According to r²SCAN, Mn2W2O9 in Pmmn has a largest atomic moment of 3.08 μB, a magnetisation of 0.00 T and a lead of parallel spins over the best other order of -16 meV per magnetic atom.